Calculated properties

Compound, Symmetry, Case, Functional, Energy relative to the unstrained cell [meV/atom], "Uniaxial stress, positive in tension [GPa]"
monoclinic Bi4CrMo, C2, "+3% uniaxial strain along [001], other dimensions held", PET-OMat-S (machine-learned potential), 7.338, 2.865
half-Heusler CoSbTi, F-43m, -1.2% uniaxial strain along [110], DFT-LDA, 1.534, -2.528